Computed values

Ra1 S3 Zr1 (space group No. 221) by DD-RSH-CAM with spin-orbit coupling => calculated band gap 1.39 eV
In1 Lu1 N2 (space group No. 141) by HSEsol => calculated band gap 2.32 eV
Au3 Cs3 Sb2 (space group No. 166) by HSE06 => calculated band gap 1.78 eV
Ir1 Li1 Sn2 Ti2 (space group No. 122) by r2SCAN => calculated band gap 0.00 eV
Tl2ZnGeTe4 (space group I-42m) by HSE06 => calculated band gap 0.70 eV
F5 Fe2 Li1 (space group No. 70) by r2SCAN+U => calculated band gap 2.88 eV
H1 K1 O6 P2 (space group No. 5) by DD-r2SCANH => calculated band gap 10.52 eV
Cr3 F9 K1 (space group No. 15) by r2SCAN+U => calculated band gap 1.22 eV